Simulation summary

1. monoclinic Zr4GeTe5 in C2/m: r2SCAN+rVV10 absorptive part of the interband relative permittivity at 3 eV 8.6, absorptive part of the interband relative permittivity at 5 eV 9.7
2. Zn3SnSb3 in R-3: r2SCAN+rVV10 absorptive part of the interband relative permittivity at 3 eV 18, absorptive part of the interband relative permittivity at 5 eV 7.0
3. hexagonal YCu2In in P63/mmc: DFT (r2SCAN) absorptive part of the interband relative permittivity at 3 eV 12, absorptive part of the interband relative permittivity at 5 eV 7.8
4. orthorhombic Y2RuB6 in Pbam: DFT (r2SCAN) absorptive part of the interband relative permittivity at 0.5 eV 11, absorptive part of the interband relative permittivity at 0.75 eV 6.9, absorptive part of the interband relative permittivity at 1 eV 12, absorptive part of the interband relative permittivity at 1.25 eV 12, absorptive part of the interband relative permittivity at 1.5 eV 16, absorptive part of the interband relative permittivity at 2 eV 18
5. orthorhombic Pd4Sb in Cmmm: DFT (r2SCAN) absorptive part of the interband relative permittivity at 3 eV 10, absorptive part of the interband relative permittivity at 5 eV 5.1
6. Y3TiPt12 in P4/mmm: DFT (r2SCAN) absorptive part of the interband relative permittivity at 3 eV 22, absorptive part of the interband relative permittivity at 5 eV 10
7. cubic FeIrAl2 in Fm-3m: DFT (r2SCAN) absorptive part of the interband relative permittivity at 0.5 eV 49, absorptive part of the interband relative permittivity at 0.75 eV 29, absorptive part of the interband relative permittivity at 1 eV 24, absorptive part of the interband relative permittivity at 1.25 eV 25, absorptive part of the interband relative permittivity at 1.5 eV 30, absorptive part of the interband relative permittivity at 2 eV 17
8. orthorhombic Ba3Zn2Sn3 in Cmcm: DFT (r2SCAN) absorptive part of the interband relative permittivity at 0.5 eV 11, absorptive part of the interband relative permittivity at 0.75 eV 13, absorptive part of the interband relative permittivity at 1 eV 19, absorptive part of the interband relative permittivity at 1.25 eV 18, absorptive part of the interband relative permittivity at 1.5 eV 16, absorptive part of the interband relative permittivity at 2 eV 17